- interstitial H near the interface of SiO2 on Si(111), 2.0 Å into the amorphous SiO2 from interface 1, bonded to 1 O at charge +1, bonded to 1 Si at charge -1: DFT-r2SCAN (remark: one site in one model; its rebonding leaves an atom further out short of a bond; the defect moves or rebonds away from this site; the same calculation in HSE06 missed its lab check) Fermi energy relative to the Si VBM at which charge states +1 and 0 are equally stable 0.11 eV